Formula & Symmetry & Functional & Result & lab value \\
\hline
SnInTe & R$\bar{3}$m, No. 166 & HSE & calculated E$_g$^dir 0.33 eV & - \\
iron cordierite Al$_4$Fe$_2$Si$_5$O$_{18}$ & - & r2SCAN+U & theoretical density 2.72 g cm⁻³; ΔE vs. competing phases 6 meV/atom & density = 2.77 g/cm³ (sekaninaite, orthorhombic) \\
Co$_8$Mn$_3$Si$_5$ & Pm$\bar{3}$m, No. 221 & r²SCAN & volume per atom 10.8 Å³ per atom & - \\
Lu$_2$CaO$_4$ & Pnma, No. 62 & r2SCAN's bands fitted to HSE06's (with spin-orbit coupling) & electronic band gap used (HSE06 hybrid functional, spin-orbit effects included) 5.32 eV & - \\